First-principles data

| Compound | Case | Theory | Remark | Result |
|---|---|---|---|---|
| RuCl2(CO)3* + SiH3* → RuCl(CO)3* + SiH3Cl* on Ru/Si-terminated RuSi(110) (CsCl-type) | - | harmonic transition-state theory on r2SCAN+rVV10//rev-vdW-DF2 | the same calculation in rev-vdW-DF2 missed its lab check on barriers; a lower path, on which other bonds change too, may exist; a much lower path may exist | log10 of the site-normalized forward rate constant in s⁻¹ at unit coverages, 200 °C -3.9; log10 of the site-normalized forward rate constant in s⁻¹ at unit coverages, 300 °C -1.0; log10 of the site-normalized forward rate constant in s⁻¹ at unit coverages, 400 °C 1.0; log₁₀(k_−1/s⁻¹), reverse step, per site with θ = 1 for each reacting adsorbate, T = 300 °C -6.3 |
| gas-phase reaction SiHMe3 + HF → SiMe3F + H2 | - | transition-state theory on CCSD(T)//PBE0-D3(BJ) | not checked against measurements; the barrier from the reactants' complex may be much higher | log10 of the effective first-order rate constant in s⁻¹ for 100 Pa of coreactant at 200 °C -10.9; log10 of the effective first-order rate constant in s⁻¹ for 100 Pa of coreactant at 300 °C -8.5; log10 of the effective first-order rate constant in s⁻¹ for 100 Pa of coreactant at 400 °C -6.7 |
| S occupying Sc sites at the coincidence-lattice interface of Al3Sc(111) against Ti-terminated TiN(111) | solute at its lowest-energy site, one per 0.87 nm², with TiN strained -3.4% and -3.4% to fit a 1:4 surface-cell match at 0° rotation | r²SCAN | an idealized interface, with no sites tried inside the TiN | r_min(S–Ti) measured from the solute 2.40 Å; r_min(S–Al) measured from the solute 2.94 Å; Bader partial charge of the S impurity atom -1.44 e; Hirshfeld magnetic moment on the S solute atom 0.00 μ_B; volume of the Voronoi polyhedron around the S solute 16.2 Å³ |
| (101) face of alpha-cristobalite SiO2 carrying 4.9 hydroxyls per square nanometre as single silanols | surface O atom (bonded to Si, and to In of the adsorbate; 0.3 Å below the adsorbate-free surface's top heavy atom) beside the adsorbed product of the step O-InMe2* + H2O → O-InMe(OH)* + CH4 (earlier: InMe3 binds at O-H and loses Me as CH4), adsorbed at an areal density of 0.61/nm² | r2SCAN on r2SCAN+rVV10 geometries | the product may have lower forms | O Bader charge (ground state) -1.49 e; Bader charge on core-ionised O, counting the hole's positive charge -0.84 e |
| the gas-phase abstraction RhCl3 + CH3 → RhCl2 + CH3Cl | - | ωB97M-V//ωB97X-D3(BJ) | - | Eckart tunneling factor at the highest transition state (100 °C, doublet path) 1; Eckart tunneling factor at the highest transition state (200 °C, doublet path) 1; Eckart tunneling factor at the highest transition state (300 °C, doublet path) 1; Eckart tunneling factor at the highest transition state (400 °C, doublet path) 1 |
| reaction [Ti(H3SiO4)(OH)(H2O)4]²⁺ ⇌ [Ti(H3SiO4)(OH)2(H2O)3]⁺ + H⁺ in aqueous solution | ligand, in any protonation state: silicate | r2SCAN-D4/SMD//B3LYP-D4 with 12 explicit outer waters | the same calculation in ωB97M-V/SMD missed its lab check; the method's mean absolute error on like measurements is 2.6 log units | ionisation constant pKa at 25 °C 0.7 |
| fluorinated monoclinic HfO2(-111), with 18.3 F per nm² | surface Hf atom (bonded to 5 F and O, and to N of the adsorbate; 0.1 Å below the adsorbate-free surface's top heavy atom) beside intact adsorbed SiMe3(NMe2), coverage 0.76 per nm² | PBEsol ΔSCF on r2SCAN+rVV10 geometries | its lab check passed, but had no case like this; the surface is metastable, as it has a lower form; a bond of the surface opens; less sure for a transition metal in a compound | Hf 4f7/2 binding energy shift relative to the substrate peak 1.13 eV |
| an adatom of Se on free-standing monolayer h-BN | - | r2SCAN+rVV10 | such values missed their lab check | acceptor ionization energy (0/-) 3.14 eV; defect level ε(0/-1) with respect to the vacuum level -2.90 eV |
| the gas-phase reaction Ir(MeCp)(chd) → Ir(chd) + MeCp | chd: 1,3-cyclohexadiene | a collision-limit estimate on PBE0-D3(BJ) with Lindemann falloff | not checked against measurements | log k upper limit (base 10, k in s⁻¹) at 300 °C and 100 Pa N2 -25.7 |
| CH2CCH2 adsorbed on Si-terminated MnP-type RhSi(011) (axes b < a < c) | - | r2SCAN+rVV10//rev-vdW-DF2 | the same calculation in rev-vdW-DF2 missed its lab check | energy of adsorption (negative = exothermic) -2.06 eV; energy of formation from CH4(g) and H2(g) 3.14 eV |
| antipolar orthorhombic (Pbca) HfO2 with Si on 6.25% of the cation sites | clamped to the polar phase's (111) plane at -1% biaxial strain, in its own lowest orientation, one quasi-random Hf30Si2O64 cell | r²SCAN | not checked against measurements | shortest pseudocubic lattice parameter 4.981 Å; intermediate pseudocubic lattice parameter 5.031 Å; maximum pseudocubic lattice parameter 5.198 Å |
| gaseous MoO2Cl2(NMe3) | - | PBE0-D3(BJ) | - | molecular dipole 5.63 D; energy of the highest occupied molecular orbital -8.56 eV; calculated HOMO/LUMO gap, ΔE_H-L 5.28 eV; vibrational zero-point energy 351.5 kJ mol⁻¹; S°(298 K) 448 J/(mol K); harmonic wavenumber of the strongest infrared band 1003 cm⁻¹ |